Simulation summary

PBE predicts that AuTl2 (space group I4/mcm) (remark: doubtful: it includes the strain energy of another functional's geometry) has a formation energy from the elements of 0.02 eV/atom.
PBEsol gives a (10-11) thin film of Te (about 10 Å thick, with Se for the outermost Te) a calculated bandgap of 0.21 eV.
SevenNet-l3i5 (machine-learned potential) gives the gallium aluminum oxide GaAlO3 (space group R-3, #148) a cell volume per atom of 9.4 Å³/atom.
PET-OMat-S (machine-learned potential) gives AgCuNiSn intermetallic (space group Pm, #6) a formation energy from the elements of 0.03 eV/atom.